First-principles data

DFT-HSE06 gives the point defect Mo(C) in carbon [No. 227] (charge +1, spin 1/2, about C2v symmetry, nucleus: Mo with 12 C at 1.85 to 2.57 Å, part of the defect and with the most spin) (remark: not checked against measurements) a quadrupole coupling constant e²qQ/h of ⁹⁵Mo of -5.34 MHz and a quadrupolar asymmetry parameter ηQ of 0.69.